Calculated properties

With r2SCAN+rVV10, we obtain for a single Ir adatom on Ir(111) with 25% of the surface-layer atoms replaced by Al (remark: the added element's arrangement is assumed) an adatom–Ir bond length (shortest) at the lowest-barrier diffusion transition state of 2.40 Å, a height above the topmost atom of the clean surface at the saddle point of the lowest-barrier hop of 1.80 Å, an atoms-in-molecules (AIM) charge at the saddle point of the minimum-barrier hop of -0.26 e and an absolute Hirshfeld spin moment of the adatom at the saddle point of the easiest hop of 1.30 μB.